Simulation summary

- α-cristobalite SiO2(101) with 4.9 single silanols per nm², band of the O-H stretch of weakly hydrogen-bonded OH bonded to Si (the higher in wavenumber of 2 such; 2 modes per cell) at the reacting site before the step O-H* + SiH3(NiPr2) → O-SiH3* + HNiPr2, 1.6 nm² cell: r²SCAN+rVV10 (remark: such values missed their lab check in r2SCAN+rVV10) intensity-weighted band centre (harmonic) 3773 1/cm, harmonic frequency with H replaced by D 2747 1/cm